- Mg(pyrazine)2SiF6 at −1.5% strain: r2SCAN-D4 geometry with van der Waals radii pore-limiting diameter 3.37 angstrom
- Sr4Pd9Ag4H2 (space group R-3m): DFT (r2SCAN) density 8.07 g cm⁻³, cohesive energy 3.61 eV/atom, DOS at the Fermi level 0.25 per eV per atom
- ZrPt5GaAl (space group I4mm): r2SCAN, harmonic min ω_opt(Γ) (r2SCAN, < 0 if imaginary) 68 cm⁻¹, max. phonon frequency at q = 0 (r2SCAN, without NAC) 300 cm⁻¹, minimum r2SCAN phonon frequency at cell-doubling zone-boundary points (negative if imaginary) 40 cm⁻¹, phonon ω_min (r2SCAN, negative if imaginary, else 0) 0 cm⁻¹, highest phonon frequency calculated with r2SCAN 309 cm⁻¹, average phonon frequency (r2SCAN) 145 cm⁻¹
- ZrO2: monoclinic ZrO2 with 2 O, 1 Si and 1 H added, and 1 Zr removed, in charge state −1, structure 38af7c: DFT (r2SCAN) net change in energy since the start -0.08 eV
- Co2Rh4AsP2 (space group I4mm), compare: mixture: BEEF-vdW against the same mixture BEEF-vdW energy relative to the mixture of competing phases 46 meV atom⁻¹
- CsPt5GaP2 (space group P4/mmm): r2SCAN+rVV10 net magnetization 0.00 μB/atom
- KMgCl3 (space group Pnma): r2SCAN+rVV10 formation energy from the elements -2.29 eV/atom
- IrSi2 on Si, type A, Pt first, 2/3 Al in plane 0, doped to 3 × 10²⁰ cm⁻³: PBE W_sep 1.95 J m⁻², penetration of EF into the bands of the slab 0.00 eV, log10 of ρc for the p-type contact -9.13 Ω cm²